Mo6 Nb1 Ta1 Ti1 in Fmm2, No. 42, Zr replacing Nb (Zr_Nb), 1 of 4 replaced; r2SCAN+SOC (remark: doubtful: it includes the strain energy of another functional's geometry); substitution energy: 0.68 eV
Ga5AlP4As2 in Pm, N substituting for P (site 1 of 4), 1 in 8; WC (remark: doubtful: it includes the strain energy of another functional's geometry); substitution energy: 1.15 eV
C2 N2 Nb1 Ti3 in R3m, No. 160, Si replacing C (Si_C) (next to 6 Ti), 1 of 8 replaced; BEEF-vdW (remark: doubtful: it includes the strain energy of another functional's geometry); substitution energy: 3.54 eV
Cu3 O5 Sr2 in Cmmm, No. 65, In replacing Cu (In_Cu) (site 1 of 2), 1 of 12 replaced; HSE06; substitution energy: -1.33 eV